Task: estimate the r2SCAN result for the (110) surface of FePt5 (P4/mmm) (5.8 Å film).
Answer: work function 5.4 eV

Task: estimate the WC result for the (110) surface of AgCu9 (Pmmm) (6.3 Å film).
Answer: work function 4.8 eV

Task: estimate the HSE06 result for Zn₄Cu₄Ca(101) (I4/m, no. 87) (15.1 Å thick film).
Answer: work function 4.0 eV

Q: What does PBEsol give for IrHf₂Si₂(100) (Immm, no. 71) (7.5 Å thick film)?
A: The work function is 4.4 eV.

Task: estimate the OFR2 result for ZnPtSr(010) (Pnma, no. 62) (8.9 Å thick film).
Answer: work function 3.1 eV

Q: What does vdW-DF3-opt2 give for Ga₂PtZr(001) (Pnma, no. 62) (4.9 Å thick film)?
A: The work function is 4.6 eV.

Q: What does PBEsol give for Rh₄Sc(110) (I4/m, no. 87) (12.9 Å thick film)?
A: The work function is 4.8 eV.

Task: estimate the PBEsol result for Al₂Sc₆O(111) (Fm3̄m, no. 225) (10.1 Å thick film).
Answer: work function 3.9 eV

Q: What does LDA give for Bi₃AsTe₃(010) (P2₁/m, no. 11) (6.5 Å thick film)?
A: The work function is 4.2 eV.

Task: estimate the PBEsol result for SnRuCe(001) (C2/m, no. 12) (14.4 Å thick film).
Answer: work function 4.2 eV

Q: What does PBEsol give for Al₃CoRhRu(112̄0) (P3m1, no. 156) (6.2 Å thick film)?
A: The work function is 4.8 eV.

Q: What does PBEsol give for CoMoNbTi(010) (Imm2, no. 44) (8.5 Å thick film)?
A: The work function is 4.3 eV.

Task: estimate the MS-PBEl result for an atomically thin sheet of MoNbSe₃Te (Pmn2₁, no. 31) (3 ML) (remark: doubtful).
Answer: work function 5.4 eV

Task: estimate the HSE12 result for a film, in (110) orientation, of RhFe₂Zr₃ (around 9 Å thick, {110} surface in the parent cubic setting, substitutional Co on the outermost Fe sites) (remark: doubtful).
Answer: work function 3.9 eV

Q: What does HSE06 give for a film, in (100) orientation, of ZnNiRh₄ (film thickness ~13 Å, plane indexed on the ordered lattice, Fe replacing the outermost Ni atoms) (remark: doubtful)?
A: The work function is 4.7 eV.

Task: estimate the HSE06 result for an atomically thin sheet of CoTeS (remark: doubtful).
Answer: work function 4.7 eV